{"formula": "hexagonal intermetallic AuZn5(10-10) surface", "sg": "P-62m, No. 189", "case": "8.2 Å thick", "xc": "HSE06 hybrid DFT", "theoretical bandgap energy [eV]": 0.00}
{"formula": "tetragonal intermetallic Pd3Ni", "sg": "P4/mmm, No. 123", "case": "neutral N interstitial defect (N_i), supercell of 32 atoms", "xc": "r2SCAN meta-GGA", "greatest distance moved by any host atom [Å]": 0.299}
{"formula": "trigonal TiNb5Al2C4 (titanium niobium aluminum carbide)", "sg": "P3m1, No. 156", "case": "Sn incorporated on the Nb sublattice (Sn_Nb) (site 2 of 5), 1-in-20 replacement", "xc": "vdW-DF-cx", "remark": "doubtful: it includes the strain energy of another functional's geometry", "substitution energy [eV]": 3.97}
{"formula": "chalcopyrite copper gallium telluride", "case": "Ge incorporated on the Ga sublattice (Ge_Ga), 1-in-8 replacement", "xc": "r2SCAN meta-GGA", "unit-cell edge length a [Å]": 6.051, "length of lattice vector c [Å]": 12.05, "mean dopant–neighbour distance over the 4 closest atoms [Å]": 2.758, "change in average atomic volume [%]": 0.887}
{"formula": "Bi2SbGaTe6", "case": "two-dimensional crystal", "xc": "DFT-LDA", "conduction band minimum below the vacuum level [eV]": 5.11}
{"formula": "Ba2LaFeO6", "sg": "Fm-3m", "xc": "vdW-DF-cx", "remark": "not the ground state", "maximum local spin moment [μ_B]": 2.340}
{"formula": "NiWO4", "sg": "C2/m", "case": "Sb substituting for Ni (site 2 of 2), 1 in 4", "xc": "r2SCAN meta-GGA", "substitution energy [eV]": 2.83}
{"formula": "rhombohedral intermetallic Co3Sn4", "sg": "R-3m, No. 166", "xc": "HSE06 hybrid DFT", "DOS within ~0.2 eV of EF [states/eV per atom]": 0.380}